We ran HSE on CaMgTe2 (I-42d) and found that its formation energy per atom is -1.3 eV/atom.
We ran GGA-PBEsol on NbIr (P4/mmm) and found that its formation energy per atom is -0.5 eV/atom.
When GaAl3Sb4 (P-43m) is calculated with r2SCAN+rVV10, the formation energy per atom is -0.2 eV/atom.
We ran r²SCAN on Sc10Pt4Cu3Ag3Sn6Sb4 (P2) and found that its formation energy per atom is -0.8 eV/atom.
When Co3Zn4 (I4/mmm) is calculated with r²SCAN, the formation energy per atom is 0.0 eV/atom.
When Pb2TeO5 (C2/c) is calculated with r2SCAN+rVV10, the formation energy per atom is -1.3 eV/atom.
When NaMg2Zr2TaN6 (Fddd) is calculated with r²SCAN, the formation energy per atom is -1.4 eV/atom.
When Y6Nb3C8 (P-31m) is calculated with r²SCAN, the formation energy per atom is -0.5 eV/atom.
When La5Ni2Si3 (Pm) is calculated with r²SCAN, the formation energy per atom is -0.7 eV/atom.
We ran r²SCAN on Sc4Os2N (Fd-3m) and found that its formation energy per atom is -0.7 eV/atom.
We ran r²SCAN on VW12Pb (P4/nmm) and found that its formation energy per atom is 0.0 eV/atom.
We ran r2SCANh on Ag16InB15O32 (P1) and found that its formation energy per atom is -1.6 eV/atom.
We ran r²SCAN on Sr2NiTaO6 (I4/m) and found that its formation energy per atom is -2.8 eV/atom.
We ran GGA-PBEsol on MgB2C2 (Cmce) and found that its formation energy per atom is -0.1 eV/atom.
When Sc15Hf6Hg4Cd2B36 (C2/m) is calculated with r2SCANh, the formation energy per atom is -0.9 eV/atom.
When Y2RuIr (Fm-3m) is calculated with r²SCAN, the formation energy per atom is -0.6 eV/atom.